Calculated properties

According to r2SCAN ΔSCF, a metal with a share of the trapped electrons at an O vacancy holding one H (charge -1; with two electrons trapped on metals) in InGaZnO$_4$ in the amorphous phase (remark: not checked against measurements; a learned potential made the glass; without the cell's charged background, about 0.2 eV higher per unit of positive charge; some sites may ionize in a larger cell; some sites aren't minima in HSE06; some sites include a lasting rearrangement of the glass; most sites are probably less stable than at charge +1) has an average In 3d binding energy shift of the 11 In atoms coordinated by 3 O, with respect to the In average in the defect-free film of -0.22 eV, an average In 3d binding energy shift of the 16 In atoms coordinated by 4 O, with respect to the In average in the defect-free film of -0.51 eV and an average In 3d binding energy shift of the 5 In atoms coordinated by 5 O, with respect to the In average in the defect-free film of -0.42 eV.